{"formula": "gaseous OsO4", "xc": "PBE0-D3(BJ)", "permanent electric dipole moment [D]": 0.00, "E_HOMO [eV]": -10.54, "calculated ΔE_HOMO-LUMO [eV]": 6.43, "ZPE [kJ mol⁻¹]": 35.4, "S°_298 [J/(mol K)]": 291, "harmonic frequency of the strongest IR band [cm^-1]": 1029}
{"formula": "gaseous ScCl2(NMe2)", "xc": "PBE0-D3(BJ)", "permanent electric dipole moment [D]": 3.29, "E_HOMO [eV]": -6.98, "calculated ΔE_HOMO-LUMO [eV]": 4.74, "ZPE [kJ mol⁻¹]": 220.3, "S°_298 [J/(mol K)]": 399, "harmonic frequency of the strongest IR band [cm^-1]": 465}
{"formula": "gaseous IrI2", "case": "name: iridium diiodide", "xc": "ωB97M-V without VV10//ωB97X-D3(BJ)", "net dipole moment [D]": 0.00}
{"formula": "gaseous RhO(acac)(CO)", "case": "acac: acetylacetonate", "xc": "ωB97X-D3(BJ)", "net dipole moment [D]": 4.07}
{"formula": "gaseous B(vinyl)3", "case": "name: trivinylborane", "xc": "ωB97M-V without VV10//ωB97X-D3(BJ)", "net dipole moment [D]": 0.19}
{"formula": "gaseous Rh(hfac)(CO)", "case": "name: carbonyl(hexafluoroacetylacetonato)rhodium", "xc": "ωB97M-V without VV10//ωB97X-D3(BJ)", "net dipole moment [D]": 1.45}
{"formula": "gaseous Mn(CO)5Br", "case": "from the crystal with space group Pnma, 4 formula units per primitive cell", "xc": "rev-vdW-DF2", "permanent electric dipole moment (μ) [D]": 2.33, "lowest harmonic vibrational wavenumber [cm^-1]": 54, "d_avg(Mn–Br) [angstrom]": 2.516, "d_avg(Mn–C) [angstrom]": 1.842}
{"formula": "gaseous n-C3F7I", "case": "name: heptafluoro-1-iodopropane", "xc": "ωB97M-V without VV10//ωB97X-D3(BJ)", "net dipole moment [D]": 1.04}